Computed values

* amorphous Si3N4 with 4.3 NH2 and 4.3 NH per nm², reaction N-H* + MoO2Cl2 → N-MoO2Cl* + HCl at a full inhibitor layer of acetylacetone (enol) (bound by Hacac + NH2* → C5H7O2* + NH3; 3.4 per nm²), less one molecule per cell,, 1.16 nm² cell: r²SCAN+rVV10 (remark: one patch of a glass that a learned potential made; the slab has a lower form) Mo–N distance of the forming or breaking bond in the activated complex 2.08 Å, N–H distance of the forming or breaking bond in the activated complex 1.38 Å, Mo–Cl distance of the forming or breaking bond in the activated complex 3.74 Å, H–Cl distance of the forming or breaking bond in the activated complex 1.49 Å